Computed values

compound, symmetry, system, method, remark, result
HfScB4, Immm, -, SevenNet-0 (machine-learned potential), -, average volume per atom 10 Å3/atom
2H-MoS2, -, "P atom occupying a S lattice site, doped at 1 in 16, biaxially strained by +1.5% in the (0001) plane", LDA, doubtful: it includes the strain energy of another functional's geometry, energy of substitution 1.8 eV
HfTeS2, P2_1/m, "2D form, 1 monolayer", PBE+D3(BJ), doubtful, N(E) within ~0.2 eV of EF 0.132 states/eV per atom
SnSi3C4, P3m1, "neutral Si on the C site (site 3 of 4), (0001) biaxial strain ε = -1.5% (indexed on the ordered crystal's axes), 32 atoms per cell", PBE+D3, -, calculated widest gap in the density of states around EF 0.308 eV; calculated highest occupied to lowest unoccupied eigenvalue gap 0.308 eV
HgZn2Sn3P6, P-4m2, "In substituting for Sn (site 2 of 2), 1 in 6", PBEsol, doubtful, total magnetic moment per cell 0.000 μ_B; largest local magnetic moment (spin contribution) 0.000 μ_B
Ga2AlP3, P3m1, "neutral Ga interstitial, 36-atom cell", PBEsol, doubtful, total magnetic moment per cell 0.065 μ_B; largest local magnetic moment (spin contribution) 0.003 μ_B
TlIn2P3, P3m1, "(11-20)-oriented surface, 6.3 Å thin film", PBE, -, CBM depth below vacuum 4.4 eV
Cd4Te3S, P-43m, -, PET-OMat-S (machine-learned potential), -, average volume per atom 34 Å3/atom